Computed values

AgHg₂Xe₂I₅ (P1, #1)
functional: r²SCAN+D4
energy of formation: -0.27 eV/atom

Li2FeSiO4 (Imma)
functional: r²SCAN+U
density: 3.15 g/cm³
energy above competing phases: 47 meV/atom

α-caesium chloride
functional: HSE06 hybrid DFT
calculated least direct gap: 6.66 eV
measured: band gap = 8.3 eV (CsCl type, mostly low-temperature values)

ScCuC (F4̄3m, #216)
functional: r2SCAN meta-GGA
volume: 12.3 Å³/atom

LuGaAl (Pnma, #62), spin polarisation off
functional: r2SCAN meta-GGA
calculated band gap: 0.00 eV

BaZnSi (P4/nmm)
functional: r2SCAN meta-GGA
net moment: 0.00 μB/atom

Cs₂CrP₂ (P1̄, #2)
functional: HSE06+D3
largest atomic moment: 2.66 μB
magnetisation: 0.15 T
lead of parallel spins over the best other order: 8 meV per magnetic atom

Re5MnB2 (Amm2), no spin
functional: r2SCAN meta-GGA
calculated band gap: 0.00 eV

ThSbAs (P4/nmm)
functional: GGA-PBE
volume: 26.7 Å³/atom

ZnCo₂S₄ (Pnma, #62)
functional: r2SCAN meta-GGA
energy of formation: -0.47 eV/atom

LaOs₅B₄ (P2/m, #10)
functional: GGA-PBE
energy of formation: -0.18 eV/atom

PbCuO₂ (Imma, #74), transition: Néel
functional: r²SCAN linear response, mean field
mean-field Néel temperature by linear response: 206 K

CaGeP₂ (Pna2₁, #33)
functional: r²SCAN+rVV10
volume: 22.7 Å³/atom

Cu2MgSiSe4 (Pmn21)
functional: GGA-PBE
net moment: 0.00 μB/atom

palmierite-type strontium orthovanadate
functional: r2SCAN meta-GGA
net moment: 0.00 μB/atom

Li₃CoCr₂O₆ (C2/m, #12)
functional: r²SCAN+U
calculated least direct gap: 2.45 eV

LiLa₄RhO₈ (Cmmm, #65)
functional: r2SCAN meta-GGA
spin polarisation of a current along its best direction: 0.0 %
largest altermagnetic splitting: 0.00 eV
mean altermagnetic splitting: 0.000 eV

Rb₂MgSiS₄ (C2, #5)
functional: HSE06 hybrid DFT
calculated least direct gap: 4.34 eV

CsYF₃ (Pm3̄m, #221), spin polarisation off
functional: r2SCAN meta-GGA
energy of formation: -3.24 eV/atom

FeB₂O₄ (I4̄, #82)
functional: PBEsol+U+V
d share of the valence-band top by PBEsol+U+V: 33 %
mean U by linear response: 6.70 eV
mean V to the ligands by linear response: 0.72 eV

Pt₂Be (Cmcm, #63)
functional: r2SCAN meta-GGA
energy of formation: -0.51 eV/atom

CsIn3O5 (Pnma)
functional: r2SCAN meta-GGA
density: 6.55 g/cm³
energy above competing phases: -23 meV/atom

LiMoN₂ (R3m, #160)
functional: r²SCAN+rVV10
remark: the magnetic order is undecided
largest atomic moment: 0.11 μB
magnetisation: 0.09 T
size of the spin polarisation at Fermi level: 30 %
lead of parallel spins over the best other order: 1 meV per magnetic atom

Na₂MnO₃ (C2/m, #12)
functional: r²SCAN+U
volume: 10.3 Å³/atom